Calculated properties

crystal	case	functional	remark	ε(+2/+1) − E_VBM, a-InGaZnO4 [eV]
oxygen vacancy (V_O) close to the interface between amorphous SiO2 and amorphous InGaZnO4	distance to interface 1 = 5.6 Å, in a-SiO2, Si coordination number 2	TASK	one site in one model; not converged with the cell's size; the same calculation in HSE06 missed its lab check	2.46